DFT results

Q: What does DFT-PBEsol give for Ge substituting for Si (next to 3 Hf, 2 Si and 4 Zr) in ZrHfSi2 (space group P21/m) (1 in 16)?
A: The cell parameter a is 5.247 Å, the unit-cell parameter b is 3.770 Å, the length of lattice vector c is 6.892 Å, the average bond length at the dopant site (9 nearest neighbors) is 2.715 Å and the volumetric strain based on volume per atom is 0.382 %.

Q: What does PBE+D3(BJ) give for an As-on-S substitution (site 2 of 3) in ordered HfS1.75Se0.25 (space group P3m1) (1 in 21)?
A: The substitution energy is 2.89 eV.

Q: What does DFT-PBE give for a S-on-N substitution (site 5 of 6) in InGa3Al2N6 (space group P3m1) (1 in 18) (remark: doubtful)?
A: The total spin magnetic moment of the cell is 0.124 μ_B and the largest atomic spin magnetic moment is 0.008 μ_B.

Task: estimate the DFT (r2SCAN) result for the (100) surface of GaAl2P3 (space group I-4m2) (5.8 Å film).
Answer: calculated direct band gap 0.851 eV

Q: What does DFT (LDA) give for C (space group Fd-3m)?
A: The calculated Eg is 4.30 eV.
When it is measured, the band gap is 5.47 eV (diamond, 300 K).

Task: estimate the B3LYP result for LiCuS (space group P63/mmc).
Answer: calculated Eg 2.51 eV
As measured, LiCuS (phase not stated) has an optical gap of 2.0 eV (indirect transition assumed, sputtered film, optical transmission and reflection).

Q: What does DFT-PBEsol give for a neutral missing Mg atom in half-Heusler MgCuSn (24-atom cell)?
A: The density of states within about 0.4 eV of the Fermi energy is 0.385 states/eV per atom.

Task: estimate the PET-OMat-S (machine-learned potential) result for Sc2ZnAl (space group Fm-3m).
Answer: atomic volume 19.2 A^3/atom

Q: What does PBE0+D4 give for a neutral missing O atom (site 1 of 6) in Be5ZnO6 (space group Cm) (36-atom cell)?
A: The calculated largest energy gap near the Fermi level is 4.988 eV and the calculated energy of the lowest unoccupied state relative to the highest occupied state is 4.988 eV.

Task: estimate the DFT-PBEsol result for As substituting for C (site 1 of 5) in SnSi4C5 (space group P3m1) (1 in 20).
Answer: cell parameter a 3.217 Å, length of lattice vector c 13.19 Å, average bond length at the dopant site (3 nearest neighbors) 2.264 Å and volumetric strain based on volume per atom 3.503 %

Q: What does PW91 give for MgCd2ZnTe4 (010) (space group Cm) (9.2 Å film)?
A: The EA is 3.76 eV.

Task: estimate the HSE06@PBE result for cubic gallium(III) nitride (110) (14.6 Å film).
Answer: EA 3.83 eV
Experimentally, GaN (P63mc) has an electron affinity of 4.11 eV.